First-principles data

1. HfB2 (P6/mmm), Al migration by the interstitial mechanism: optB86b-vdW on r2SCAN geometries (remark: not checked against measurements) migration barrier (in all three dimensions) 4.12 eV, energy of the true interstitial above the lowest form, where it takes a host atom's site 3.82 eV, migration barrier as a true interstitial, never resting on a host atom's site 0.30 eV
2. amorphous In-Ga-Zn-O (In:Ga:Zn = 1:1:4), In atom (with a share of the trapped electrons; neighbours O at 2.08, 2.15, 2.24, 2.41 and 2.48 Å; nearest metal Ga at 2.58 Å; 1.77 Å from the defect) at an O vacancy with one H 4.2 Å away (charge -1; as H on metal; the missing O was bonded to 1 In and 3 Zn; the metals nearest to the vacant site are Ga at 1.5 Å, In at 1.8 Å, Zn at 2.5 Å, Zn at 2.6 Å and Zn at 3.3 Å): r²SCAN (remark: such values missed their lab check, which had only other elements; a learned potential made the glass; metals trap two of the electrons, and in HSE06 such forms are almost never as stable as charge +1) quadrupole coupling C_Q of ¹¹⁵In 335 MHz, field-gradient asymmetry η 0.84
3. a free-standing (001) film of 6 cation layers cut from monoclinic (P21/c) ZrO2, 2×1 cell, bare, doped with 2 Y for Zr and 1 O vacancy per 54 Å² cell, dopants in the second cation layer: r2SCAN+rVV10 (remark: not checked against measurements; includes a lasting rearrangement of the host) mean change on doping in the bond vectors of cation layer 1 (counted from the face near the dopants) 0.74 Å, mean change on doping in the bond vectors of cation layer 2 (counted from the face near the dopants) 0.43 Å, mean change on doping in the bond vectors of cation layer 3 (counted from the face near the dopants) 0.06 Å, mean change on doping in the bond vectors of cation layer 4 (counted from the face near the dopants) 0.03 Å, mean change on doping in the bond vectors of cation layer 5 (counted from the face near the dopants) 0.01 Å, mean change on doping in the bond vectors of cation layer 6 (counted from the face near the dopants) 0.01 Å
4. zb-GaN:Mg,Ta with Mg on 4.17% and Ta on 2.08% of cation sites, stress-free, one quasi-random Ga45Mg2TaN48 cell: r2SCAN+rVV10 mean Bader charge of Ga 1.65 e, mean Bader charge of Ta 2.50 e, mean Bader charge of Mg 1.69 e, mean Bader charge of N -1.67 e
5. pristine (111) facet of Rh, ordered monolayer of the phosphonic acid C12H24F3O3P (R-PO(OH)2 → RPO3H* + ½ H2, R = 12,12,12-trifluorododecyl), 3.22 molecules per nm², 1 per cell: r2SCAN+rVV10 on rev-vdW-DF2 geometries (remark: not checked against measurements) reaction energy per molecule (from the uncoated surface and the gas, negative if favourable) -2.72 eV, work function of the uncoated surface 5.26 eV
6. the reaction RuCl2(CO)3* → RuCl(CO)3* + Cl* on Al-terminated RuAl(100) precovered with 13.0 H per nm², 1.07 nm² cell: harmonic transition-state theory on optB88-vdW//rev-vdW-DF2 (remark: the same calculation in rev-vdW-DF2 missed its lab check on clean surfaces' barriers; the layer rearranges into a higher form than its reference, and a lower one may exist; it may split as it lands; may be too fast, as any rise to the separated fragments isn't counted) log10 of the forward rate constant in s⁻¹ (200 °C) 10.7, log10 of the forward rate constant in s⁻¹ (300 °C) 11.0, log10 of the forward rate constant in s⁻¹ (400 °C) 11.3
7. aqueous GeH$_{2}$(SiH$_{3}$)-SiH$_{3}$ + F⁻ reaction (Ge–Si cleavage, SiGe cluster model), 1 further explicit water, etchant at 1 mol/L, direct path with no adduct: ωB97M-V/C-PCM//B3LYP-D4 (remark: this method missed its lab check; with so few waters the separated reactants lie too high, so the etchant seems too reactive) Gibbs energy of the reactant complex relative to the separated reactants (25 °C) 32.0 kJ/mol, Gibbs energy of the first transition state relative to the separated reactants (Ge-F forms, Ge-O forms and Ge-Si breaks, 25 °C) 125.9 kJ/mol, Gibbs energy of the intermediate relative to the separated reactants (with the bond broken and a new group on the center, 25 °C) 116.8 kJ/mol, Gibbs energy of the second transition state relative to the separated reactants (H transfer, 25 °C) 128.9 kJ/mol, Gibbs energy of the product complex relative to the separated reactants (25 °C) 33.2 kJ/mol
8. CF$_{2}$ over fluorinated rutile GeO$_{2}$(110) bearing F at 5.6 nm⁻² in terminal and 5.6 nm⁻² in bridging sites, coverage 0.93 per nm², intact: rev-vdW-DF2//r2SCAN+rVV10 (remark: not checked against measurements; depends on the slab's thickness; at best metastable, as a reacted form is lower in r2SCAN+rVV10) adsorption energy (negative if bound) -0.22 eV
9. indium antimonide-I, K replacing In: r2SCAN+rVV10 Bader charge of the K atom (defect charge 0) 0.75 e
10. wurtzite gallium nitride, pair made of a Ga vacancy and Al replacing Ga, net spin 1 μB at charge -2 and 0 μB at charge -3: HSE06 mass-weighted displacement ΔQ between the charge states (-2/-3) 1.63 amu^½ Å, largest displacement of an atom between the charge states (-2/-3) 0.10 Å
11. the aqueous cleavage of the Si-O bond of Si-OH at a corner of the cage Si4O6, whose other corners bear H (a cluster model of SiO2) by HF2⁻, 3 further explicit waters, etchant at 1 mol/L, associative path: ωB97M-V/SMD//B3LYP-D4 (remark: this method missed its lab check) Gibbs energy of the first transition state relative to the separated reactants (Si-F forms, 25 °C) 29.0 kJ/mol, Gibbs energy of the second transition state relative to the separated reactants (Si-F forms and 3 H transfers, 25 °C) 25.8 kJ/mol, Gibbs energy of the second intermediate relative to the separated reactants (adduct, 25 °C) -29.0 kJ/mol, Gibbs energy of the third transition state relative to the separated reactants (Si-O breaks, 25 °C) 0.1 kJ/mol
12. SiH$_{2}$(CH$_{3}$)$_{2}$ + HF → SiHF(CH$_{3}$)$_{2}$ + H$_{2}$ (in water), undissociated molecules at 1 mol/L in pure water, no explicit solvent: PBE0-D3(BJ)/SMD//B3LYP-D4 (remark: checked against only a few measurements; the continuum hydrates HF too weakly) Gibbs energy of reaction at 25 °C -104.0 kJ/mol
13. the aqueous conversion of [TiCl(OH)3(H2O)2]⁻ (distorted octahedral, doublet) to [TiCl(OH)3]⁻ (tetrahedral, doublet), balanced by liquid water: LC-ωPBE-D3(BJ)/SMD//B3LYP-D4 with no outer waters (remark: not checked against measurements) standard Gibbs energy change at 25 °C -8.8 kJ/mol
14. α-AlF3 (R-3c), Nb on Al's site: DD-RSH-CAM distance from the Nb atom to its nearest neighbour, F (charge -1) 2.10 Å, displacement of the Nb atom from the lattice site (charge -1) 0.00 Å, distance from the Nb atom to its nearest neighbour, F (charge -2) 2.02 Å, displacement of the Nb atom from the lattice site (charge -2) 0.57 Å
15. (V_N + 2H) defect near the interface of Al$_{2}$O$_{3}$ with the GaN(0001) substrate, 1.5 Å into the GaN from interface 1, the Ga face, (0001), of GaN against Al2O3: HSE06 (remark: one site in one model; a metastable level; this method missed its lab check) transition level above valence band of GaN (+2/+1) 1.14 eV, transition level above valence band of GaN (+1/0) 3.14 eV, transition level above valence band of GaN (0/-1) 2.63 eV
16. reaction Sc(Me-amd)Cp2* → Sc(Me-amd)(Cp)* + (Cp)* on Al/Sc-terminated Al3Sc(111) precovered with 10.3 Sc per nm², 2.03 nm² cell, Me-amd: N,N'-dimethylacetamidinate: harmonic transition-state theory on r2SCAN+rVV10//rev-vdW-DF2 (remark: the same calculation in rev-vdW-DF2 missed its lab check on clean surfaces' barriers; the path may rise further; only an estimate, as no saddle converged; may be too fast, as any rise to the separated fragments isn't counted) log10 of the reaction probability per collision from the gas (300 °C) 0.0
17. cubic indium phosphide (F$\bar{4}$3m, cubic), pair made of Si replacing In and O replacing P, charge +1, spin 1/2, about Cs symmetry, nucleus: P with 4 In at 2.54 to 2.57 Å, 2.54 Å from the atom with the most spin, mean of 2 alike: DD-PBE0 on HSE06 geometries (remark: this charge is never the stable one) net spin on the atom (in its Voronoi cell) 0.051 electrons
18. Zr_Ni defect at a site 4.0 Å under the (111) surface of ferromagnetically ordered Ni: rev-vdW-DF2 (remark: this method missed its lab check on pure metals) substitution energy (Zr taken from solid Zr, Ni returned to ferromagnetic solid Ni) -0.90 eV
19. hydroxyl-covered hexagonal La$_{2}$O$_{3}$(0001) bearing 10.0 OH groups per square nanometer, Cl atom (bonded to La of the surface; accepting 4 H bonds from O; one of 2 alike) of reacted SiH2Cl2 (split into SiH2 (on O) and 2 × Cl (on La)), coverage 0.83 per nm²: r2SCAN on r2SCAN+rVV10 geometries (remark: one of several forms of this termination; the surface is metastable, as it has a lower form; other products may be lower; a little less sure, as it converged slowly) Bader charge of Cl (with the core hole, counting its charge) 0.03 e, adsorbate's gain of Bader electrons with the core hole (which overstates the charge transfer) 0.19
20. clean AlN(10$\bar{1}$0), C atom (bonded to H and 2 C; C-C 1.38 to 1.39 Å; one of 2 alike) of intact adsorbed pyridine, coverage 1.08 per nm²: HSE06 ΔSCF on r2SCAN+rVV10 geometries (remark: not checked against measurements; less sure, as electrons probably drifted into a level that the hole pulls down) core-level C 1s binding-energy shift (relative to C bonded to H and 2 C in gaseous pyridine, the lower in binding energy of 2 such) 0.24 eV
21. amorphous In-Ga-Zn oxide (In:Ga:Zn = 5:1:6), O atom (neighbours Ga at 1.86 Å (which has 4 O), Zn at 2.03 Å (3 O), In at 2.15 Å (6 O), Zn at 2.45 Å (5 O); 3.5 Å from the defect) at an O vacancy with one H 3.7 Å away (charge -1; as H on metal; the missing O was bonded to 2 In and 2 Zn; the metals nearest to the vacant site are Zn at 1.8 Å, In at 2.0 Å, Zn at 2.3 Å, In at 2.7 Å and In at 3.4 Å): LAK ΔSCF on r2SCAN geometries (remark: not checked against measurements; a learned potential made the glass; it may ionize in a larger cell; metals trap two of the electrons, and in HSE06 such forms are almost never as stable as charge +1; without the cell's charged background, about 0.2 eV higher per unit of positive charge) core-level O 1s binding-energy shift (relative to its element's mean in the defect-free film) -0.47 eV
22. the reaction Ru(Me-amd)(CO)* → Ru(CO)* + Me-amd* on Ru(10-15) precovered with 11.8 O per nm², 1.35 nm² cell, Me-amd: N,N'-dimethylacetamidinate: RPBE//rev-vdW-DF2 (remark: the saddle has no imaginary mode on a rigid slab; the search may have missed a lower arrangement of the layer; DFT didn't follow the whole path; it binds differently on the clean surface) energy of the transition state less that on the clean surface, both relative to the gas 3.56 eV
23. amorphous In-Ga-Zn-O (In:Ga:Zn = 3:2:1), O atom (bonded to 3 In and 1 Ga; 3.22 Å from the defect) at an O vacancy (charge 0; the missing O was bonded to 1 In, 2 Ga and 1 Zn; nearest metals Ga at 1.8 Å, In at 1.8 Å, Zn at 2.5 Å, Ga at 2.5 Å and Ga at 3.5 Å): LAK on r2SCAN geometries (remark: such values missed their lab check; a learned potential made the glass) quadrupole coupling C_Q of ¹⁷O 2.19 MHz
24. the gas-phase dissociative ionization e⁻ + PdF(hfac) → Pd(hfac) + F⁺ + 2 e⁻, hfac: hexafluoroacetylacetonato: r2SCAN-D4//ωB97X-D3(BJ) (remark: not checked against measurements) thermochemical threshold energy at 0 K 21.05 eV